With ωB97M-V/SMD//B3LYP-D4, we obtain for the second intermediate in the aqueous oxidation of the Ga-As bond of Ga(OH)2(H2O)-AsH2 (a cluster model of GaAs) by HO2⁻ (3 further explicit waters, etchant at 1 mol/L, multistep oxidation; at this point: with the bond whole and a new group other than water on the metal after the oxidant has split) a Wiberg bond index of the Ga–As bond to the leaving group of 0.64, an IAO charge on the central Ga atom of 1.10 e and an IAO charge on the leaving As of 0.81 e.
With ωB97M-V/SMD//B3LYP-D4, we obtain for the second transition state for Ga–As bond cleavage in GaCl2(H2O)-AsH2 (GaAs cluster model) by H3PO4 in aqueous solution (3 further explicit waters, etchant at 1 mol/L, a path on which the metal first binds the new group; at this point: 2 H transfers) a Wiberg bond index of the Ga–As bond to the leaving group of 0.85, an IAO charge on the central Ga atom of 0.80 e and an IAO charge on the leaving As of 0.19 e.
With ωB97M-V/SMD//B3LYP-D4, we obtain for the second transition state for Ga–As bond cleavage in GaCl2(H2O)-AsH2 (GaAs cluster model) by HCl in aqueous solution (3 further explicit waters, etchant at 1 mol/L, its parts already together, a path on which the metal first binds the new group; at this point: H transfer) a Wiberg bond index of the Ga–As bond to the leaving group of 0.82, an IAO charge on the central Ga atom of 0.67 e and an IAO charge on the leaving As of 0.20 e.